Simulation summary

| compound | case | functional | remark | result |
|---|---|---|---|---|
| a-InZnO (In:Zn = 1:1) | 19 O atoms (those within 4 Å of the defect) at an O vacancy holding one H (charge +1; as H on metal; the missing O was bonded to 3 In and 1 Zn; nearest metals In at 2.0 Å, In at 2.3 Å, In at 2.5 Å, Zn at 2.6 Å and Zn at 2.6 Å) | r²SCAN | not checked against measurements; a learned potential made the glass; without the cell's charged background, about 0.2 eV higher per unit of positive charge | initial-state ⟨E_B(defect) − E_B(no defect)⟩ for the O 1s level of the same atoms -0.04 eV |
| non-crystalline InGaZnO4 | 12 O atoms (those within 4 Å of the defect) at an O vacancy (charge +2; the missing O was bonded to 3 In and 1 Ga; nearest metals In at 2.1 Å, Ga at 2.3 Å, In at 2.5 Å, In at 3.0 Å and Ga at 3.3 Å) | r²SCAN | not checked against measurements; a learned potential made the glass; includes a lasting rearrangement of the glass; without the cell's charged background, about 0.2 eV higher per unit of positive charge | initial-state ⟨E_B(defect) − E_B(no defect)⟩ for the O 1s level of the same atoms 0.31 eV |
| amorphous oxide with a metal composition of In:Ga:Zn = 2:1:1 | 11 O atoms (those within 4 Å of the defect) at an O vacancy (charge +2; the missing O was bonded to 4 In; nearest metals In at 2.1 Å, In at 2.5 Å, In at 2.6 Å, In at 2.7 Å and Zn at 3.6 Å) | r²SCAN | not checked against measurements; a learned potential made the glass; without the cell's charged background, about 0.2 eV higher per unit of positive charge | initial-state ⟨E_B(defect) − E_B(no defect)⟩ for the O 1s level of the same atoms 0.30 eV |
| a-InZnO (In:Zn = 1:3) | 21 non-hydroxyl O atoms (those within 4 Å of the defect) at an O vacancy holding two H (charge +2; as one H on metal and a hydroxyl; the missing O was bonded to 2 In and 2 Zn; nearest metals Zn at 1.8 Å, Zn at 2.3 Å, In at 2.5 Å, In at 2.6 Å and Zn at 2.8 Å) | r²SCAN | not checked against measurements; a learned potential made the glass; without the cell's charged background, about 0.2 eV higher per unit of positive charge | initial-state ⟨E_B(defect) − E_B(no defect)⟩ for the O 1s level of the same atoms 0.11 eV |
| GaN(0001) with an overlayer of Al2SiO5 | model's 24 O atoms bonded to two Al and one Si in the amorphous Al2SiO5 in a stack | PBEsol on HSE06 geometries | atoms' shifts narrowly missed their lab check; one small model of the interface | average initial-state O 1s core-level shift relative to the mean binding energy inside the amorphous Al2SiO5 0.42 eV; minimum initial-state ΔBE(O 1s) vs. mean line in the a-Al2SiO5 interior -0.31 eV; maximum initial-state O 1s XPS chemical shift, measured from the mean peak position inside the amorphous Al2SiO5 0.97 eV |
| GaN(0001) with an overlayer of HfO2 | model's 18 O atoms bonded to four Hf in the amorphous HfO2 in a stack | PBEsol on HSE06 geometries | atoms' shifts narrowly missed their lab check; one small model of the interface | average initial-state O 1s core-level shift relative to the mean binding energy inside the amorphous HfO2 0.18 eV; minimum initial-state ΔBE(O 1s) vs. mean line in the a-HfO2 interior -0.46 eV; maximum initial-state O 1s XPS chemical shift, measured from the mean peak position inside the amorphous HfO2 0.65 eV |
| amorphous In-Ga-Zn oxide (In:Ga:Zn = 2:1:2) | 12 non-hydroxyl O atoms (those within 4 Å of the defect) at interstitial H (charge +1; as a hydroxyl; nearest metals In at 2.6 Å, In at 2.7 Å, Zn at 2.7 Å, Zn at 2.8 Å and Zn at 3.0 Å) | r²SCAN | not checked against measurements; a learned potential made the glass; without the cell's charged background, about 0.2 eV higher per unit of positive charge | initial-state ⟨E_B(defect) − E_B(no defect)⟩ for the O 1s level of the same atoms 0.05 eV |
| amorphous oxide with a metal composition of In:Ga:Zn = 3:1:2 | 11 non-hydroxyl O atoms (those within 4 Å of the defect) at interstitial H (charge -1; as a hydroxyl; nearest metals In at 2.4 Å, In at 2.5 Å, Ga at 2.6 Å, Zn at 2.7 Å and Zn at 2.8 Å) | r²SCAN | not checked against measurements; a learned potential made the glass; metals trap two of the electrons, and in HSE06 such forms are almost never as stable as charge +1; without the cell's charged background, about 0.2 eV higher per unit of positive charge | initial-state ⟨E_B(defect) − E_B(no defect)⟩ for the O 1s level of the same atoms -0.13 eV |
| amorphous oxide with a metal composition of In:Ga:Zn = 1:1:2 | 16 O atoms (those within 4 Å of the defect) at an O vacancy holding one H (charge -1; as H on metal; the missing O was bonded to 1 In and 2 Zn; nearest metals Zn at 1.6 Å, Zn at 1.9 Å, In at 2.0 Å, Zn at 3.0 Å and Zn at 3.1 Å) | r²SCAN | not checked against measurements; a learned potential made the glass; it may ionize in a larger cell; metals trap two of the electrons, and in HSE06 such forms are almost never as stable as charge +1; without the cell's charged background, about 0.2 eV higher per unit of positive charge | initial-state ⟨E_B(defect) − E_B(no defect)⟩ for the O 1s level of the same atoms -0.11 eV |
| amorphous In-Ga-Zn oxide (In:Ga:Zn = 1:1:4) | 10 non-hydroxyl O atoms (those within 4 Å of the defect) at interstitial H (charge -1; as a hydroxyl; nearest metals In at 2.4 Å, Zn at 2.5 Å, In at 2.6 Å, Zn at 2.6 Å and Ga at 3.5 Å) | r²SCAN | not checked against measurements; a learned potential made the glass; it may ionize in a larger cell; metals trap two of the electrons, and in HSE06 such forms are almost never as stable as charge +1; without the cell's charged background, about 0.2 eV higher per unit of positive charge | initial-state ⟨E_B(defect) − E_B(no defect)⟩ for the O 1s level of the same atoms -0.17 eV |
| amorphous Ga2O3 | 12 non-hydroxyl O atoms (those within 4 Å of the defect) at interstitial H (charge +1; as a hydroxyl; nearest metals Ga at 2.3 Å, Ga at 2.6 Å, Ga at 2.7 Å, Ga at 2.8 Å and Ga at 2.9 Å) | r²SCAN | not checked against measurements; a learned potential made the glass; includes a lasting rearrangement of the glass; without the cell's charged background, about 0.2 eV higher per unit of positive charge | initial-state ⟨E_B(defect) − E_B(no defect)⟩ for the O 1s level of the same atoms 0.12 eV |
| amorphous oxide with a metal composition of In:Ga:Zn = 1:3:6 | 10 non-hydroxyl O atoms (those within 4 Å of the defect) at interstitial H (charge +1; as a hydroxyl; nearest metals Zn at 2.4 Å, Ga at 2.5 Å, Zn at 2.6 Å, Zn at 2.8 Å and Zn at 2.9 Å) | r²SCAN | not checked against measurements; a learned potential made the glass; without the cell's charged background, about 0.2 eV higher per unit of positive charge | initial-state ⟨E_B(defect) − E_B(no defect)⟩ for the O 1s level of the same atoms 0.16 eV |
| amorphous In-Ga-Zn oxide (In:Ga:Zn = 5:1:6) | 12 O atoms (those within 4 Å of the defect) at an O vacancy (charge 0; the missing O was bonded to 1 In and 3 Zn; nearest metals In at 1.5 Å, Zn at 1.8 Å, Zn at 1.9 Å, Zn at 2.6 Å and Zn at 3.0 Å) | r²SCAN | not checked against measurements; a learned potential made the glass | initial-state ⟨E_B(defect) − E_B(no defect)⟩ for the O 1s level of the same atoms 0.03 eV |
| amorphous oxide with a metal composition of In:Ga:Zn = 5:1:3 | 96 O atoms, defect-free, quenched sample 1 | r²SCAN | not checked against measurements; a learned potential made the glass | initial-state contribution to the oxygen 1s binding-energy shift, averaged over the 23 sites bonded to 3 indium and 1 zinc atoms and referenced to the average of all oxygen sites 0.01 eV; average initial-state O 1s binding energy shift of the 11 atoms coordinated by 4 In, relative to the average over all O atoms -0.08 eV; mean O 1s core-level binding-energy shift for the 5 sites with 1 In, 1 Ga and 1 Zn nearest neighbors (initial state, relative to the mean of all O sites) -0.06 eV; mean O 1s core-level binding-energy shift for the 5 sites with 1 In, 1 Ga and 2 Zn nearest neighbors (initial state, relative to the mean of all O sites) 0.03 eV; initial-state contribution to the oxygen 1s binding-energy shift, averaged over the 4 sites bonded to 1 indium and 3 zinc atoms and referenced to the average of all oxygen sites 0.01 eV |
| orthorhombic Hf0.5Zr0.5O2 sandwiched between W(001) electrodes | model's 3 O atoms bonded to two Hf and two W in the orthorhombic Hf0.5Zr0.5O2 in a stack | PBEsol on r²SCAN geometries | atoms' shifts narrowly missed their lab check; one small model of the interface; the shift's zero is unsure by a few tenths of an eV | mean initial-state O 1s binding-energy shift (relative to the mean line 3 to 5.5 Å from the metal in the orthorhombic Hf0.5Zr0.5O2) 0.74 eV; lowest initial-state O 1s binding-energy shift (relative to the mean line 3 to 5.5 Å from the metal in the orthorhombic Hf0.5Zr0.5O2) 0.70 eV; highest initial-state O 1s binding-energy shift (relative to the mean line 3 to 5.5 Å from the metal in the orthorhombic Hf0.5Zr0.5O2) 0.83 eV |
| SiO2 on 4H-SiC(0001) and (000-1) | model's 3 O atoms bonded to one C and one Si in the amorphous SiO2 in a stack | PBEsol on HSE06 geometries | atoms' shifts narrowly missed their lab check; one small model of the interface | average initial-state O 1s core-level shift relative to the mean binding energy inside the amorphous SiO2 0.67 eV; minimum initial-state ΔBE(O 1s) vs. mean line in the a-SiO2 interior 0.62 eV; maximum initial-state O 1s XPS chemical shift, measured from the mean peak position inside the amorphous SiO2 0.73 eV |
| amorphous oxide with a metal composition of In:Ga:Zn = 4:2:3 | 12 O atoms (those within 4 Å of the defect) at an O vacancy holding one H (charge -1; as H on metal; the missing O was bonded to 1 In, 1 Ga and 2 Zn; nearest metals Ga at 1.7 Å, Zn at 2.1 Å, In at 2.5 Å, Zn at 2.9 Å and Zn at 3.5 Å) | r²SCAN | not checked against measurements; a learned potential made the glass; it may ionize in a larger cell; metals trap two of the electrons, and in HSE06 such forms are almost never as stable as charge +1; without the cell's charged background, about 0.2 eV higher per unit of positive charge | initial-state ⟨E_B(defect) − E_B(no defect)⟩ for the O 1s level of the same atoms 0.07 eV |
| amorphous oxide with a metal composition of In:Ga:Zn = 1:3:2 | 96 O atoms, defect-free, quenched sample 4 | r²SCAN | not checked against measurements; a learned potential made the glass | initial-state contribution to the oxygen 1s binding-energy shift, averaged over the 15 sites bonded to 1 indium and 2 gallium atoms and referenced to the average of all oxygen sites 0.04 eV; mean O 1s core-level binding-energy shift for the 6 sites with 1 In, 2 Ga and 1 Zn nearest neighbors (initial state, relative to the mean of all O sites) 0.06 eV; mean O 1s core-level binding-energy shift for the 11 sites with 1 In, 1 Ga and 1 Zn nearest neighbors (initial state, relative to the mean of all O sites) -0.26 eV; mean O 1s core-level binding-energy shift for the 5 sites with 1 In, 1 Ga and 2 Zn nearest neighbors (initial state, relative to the mean of all O sites) 0.17 eV; initial-state contribution to the oxygen 1s binding-energy shift, averaged over the 3 sites bonded to 1 indium and 3 zinc atoms and referenced to the average of all oxygen sites -0.31 eV |
| a-InGaO (In:Ga = 1:1) | 12 O atoms (those within 4 Å of the defect) at an O vacancy (charge +2; the missing O was bonded to 2 In and 1 Ga; nearest metals In at 2.1 Å, In at 2.4 Å, Ga at 2.6 Å, Ga at 3.6 Å and In at 3.7 Å) | r²SCAN | not checked against measurements; a learned potential made the glass; includes a lasting rearrangement of the glass; without the cell's charged background, about 0.2 eV higher per unit of positive charge | initial-state ⟨E_B(defect) − E_B(no defect)⟩ for the O 1s level of the same atoms -0.10 eV |
| amorphous In-Ga oxide (In:Ga = 1:2) | 12 O atoms (those within 4 Å of the defect) at interstitial H (charge -1; as H on metal; nearest metals In at 1.8 Å, Ga at 2.1 Å, Ga at 3.1 Å, Ga at 3.4 Å and Ga at 3.7 Å) | r²SCAN | not checked against measurements; a learned potential made the glass; usually not the lowest form at this charge; without the cell's charged background, about 0.2 eV higher per unit of positive charge | initial-state ⟨E_B(defect) − E_B(no defect)⟩ for the O 1s level of the same atoms -0.25 eV |
| non-crystalline In2O3 | 11 O atoms (those within 4 Å of the defect) at an O vacancy (charge +2; the missing O was bonded to 3 In; nearest metals In at 2.2 Å, In at 2.6 Å, In at 2.7 Å, In at 3.4 Å and In at 3.7 Å) | r²SCAN | not checked against measurements; a learned potential made the glass; includes a lasting rearrangement of the glass; without the cell's charged background, about 0.2 eV higher per unit of positive charge | initial-state ⟨E_B(defect) − E_B(no defect)⟩ for the O 1s level of the same atoms 0.27 eV |
| a-InZnO (In:Zn = 1:5) | 12 non-hydroxyl O atoms (those within 4 Å of the defect) at interstitial H (charge +1; as a hydroxyl; nearest metals Zn at 2.3 Å, Zn at 2.4 Å, Zn at 2.4 Å, Zn at 2.5 Å and Zn at 2.9 Å) | r²SCAN | not checked against measurements; a learned potential made the glass; includes a lasting rearrangement of the glass; without the cell's charged background, about 0.2 eV higher per unit of positive charge | initial-state ⟨E_B(defect) − E_B(no defect)⟩ for the O 1s level of the same atoms -0.14 eV |
| amorphous In-Ga-Zn oxide (In:Ga:Zn = 3:1:1) | 13 O atoms (those within 4 Å of the defect) at an O vacancy holding one H (charge +1; as H on metal; the missing O was bonded to 2 In and 1 Zn; nearest metals In at 1.9 Å, In at 2.2 Å, Zn at 3.0 Å, Ga at 3.2 Å and In at 3.7 Å) | r²SCAN | not checked against measurements; a learned potential made the glass; includes a lasting rearrangement of the glass; without the cell's charged background, about 0.2 eV higher per unit of positive charge | initial-state ⟨E_B(defect) − E_B(no defect)⟩ for the O 1s level of the same atoms 0.10 eV |
| amorphous oxide with a metal composition of In:Ga:Zn = 2:2:1 | 13 non-hydroxyl O atoms (those within 4 Å of the defect) at interstitial H (charge +1; as a hydroxyl; nearest metals Ga at 2.3 Å, Ga at 2.4 Å, Ga at 2.6 Å, Zn at 2.7 Å and In at 2.7 Å) | r²SCAN | not checked against measurements; a learned potential made the glass; without the cell's charged background, about 0.2 eV higher per unit of positive charge | initial-state ⟨E_B(defect) − E_B(no defect)⟩ for the O 1s level of the same atoms 0.09 eV |
| a-GaZnO (Ga:Zn = 1:5) | 16 O atoms (those within 4 Å of the defect) at an O vacancy holding two H (charge 0; as two H on metals; the missing O was bonded to 4 Zn; nearest metals Zn at 1.7 Å, Zn at 1.8 Å, Zn at 2.8 Å, Zn at 2.9 Å and Zn at 3.7 Å) | r²SCAN | not checked against measurements; a learned potential made the glass | initial-state ⟨E_B(defect) − E_B(no defect)⟩ for the O 1s level of the same atoms -0.04 eV |
| amorphous InGaZnO4 capped with amorphous SiO2 (model no. 2) | model's 4 O atoms bonded to two Ga, one In and one Zn in the amorphous InGaZnO4 in a stack | PBEsol on HSE06 geometries | atoms' shifts narrowly missed their lab check; one small model of the interface | average initial-state O 1s core-level shift relative to the mean binding energy inside the amorphous InGaZnO4 0.10 eV; minimum initial-state ΔBE(O 1s) vs. mean line in the a-InGaZnO4 interior -0.20 eV; maximum initial-state O 1s XPS chemical shift, measured from the mean peak position inside the amorphous InGaZnO4 0.39 eV |